Calculated properties

1. trigonal ordered In0.5Ga0.5N (space group #156): PET-OMAD-S (machine-learned potential) formation enthalpy -0.24 eV atom⁻¹
2. 1T-SnSSe, ε_biax = -0.75% in the (0001) plane: PBE+D3(BJ) CBM effective mass 0.32 m_e
3. cubic Cr2AgTe4 (space group #227), ε_biax = +0.5% in the (001) plane: GGA-PBEsol electronic DOS in a window of about ±0.4 eV centered on the Fermi energy 0.327 states/eV per atom, electron spin polarization in an energy window around E_F 37.90 %, highest spin magnetic moment among all atomic sites 2.900 Bohr magnetons, strain energy 0.247 meV/atom, mean in-plane stress σ_∥ (positive = tensile) 0.319 GPa
4. orthorhombic Tl2PbO3 (space group #63): r2SCAN meta-GGA calculated bandgap 0.43 eV
5. orthorhombic MoCrO6 (space group #38): r2SCAN meta-GGA unit-cell parameter a 6.845 angstrom, length of lattice vector b 5.790 angstrom, lattice constant c 5.718 angstrom, ρ 3.575 g/cm^3, average nearest-neighbour interatomic distance 1.686 angstrom, shortest center-to-vertex distance in the Cr coordination polyhedron 1.591 angstrom
6. Pd4HfSi (space group Pmmn): WC (remark: doubtful: it includes the strain energy of another functional's geometry) formation enthalpy -0.67 eV atom⁻¹
7. tetragonal Y2GaN3 (space group #139): r2SCAN meta-GGA calculated bandgap 1.16 eV
8. cubic ZrCoBi (space group #216): r2SCANh calculated E_g (direct) 2.509 eV
9. rhombohedral BiSb (space group #160), ε_biax = +4.5% in the (11-20) plane: PBE+D3(BJ) strain energy 28.96 meV/atom, mean in-plane stress σ_∥ (positive = tensile) 2.900 GPa
10. cubic MgAuAl (space group #216): MACE-MPA-0 (machine-learned potential) longitudinal sound speed in the polycrystalline material 3.792 km/s, v_t (polycrystal) 1.864 km/s, elastic-constant Debye temperature T_D 228.7 K
11. monoclinic ordered GaAs0.6Sb0.4 (space group #8): GGA-PBEsol shortest center-to-vertex distance in the Sb coordination polyhedron 2.602 angstrom, longest center-to-vertex distance in the Sb coordination polyhedron 2.641 angstrom
12. WMoSe2Te2 (space group P-6m2): rVV10 (remark: doubtful: it includes the strain energy of another functional's geometry) formation enthalpy -0.25 eV atom⁻¹
13. PtNi3GeSi3 (space group Pm), +1.2% biaxial strain in the (010) plane: GGA-PBEsol electronic DOS in a window of about ±0.2 eV centered on the Fermi energy 0.334 states/eV per atom, strain energy 2.329 meV/atom, mean in-plane stress σ_∥ (positive = tensile) 1.997 GPa
14. rutile GeO2, under biaxial strain of -3% in the (001) plane, other dimensions fixed: SevenNet-0 (machine-learned potential) strain energy 24.11 meV/atom, mean in-plane stress σ_∥ (positive = tensile) -14.42 GPa
15. CdZnO2 (space group P-4m2), +1.5% uniaxial strain along [100]: GGA-PBEsol volume 13.9 Å³ per atom
16. In4Se3S (space group P3m1), +1% biaxial strain in the (0001) plane: HSE06 hybrid DFT calculated bandgap 0.98 eV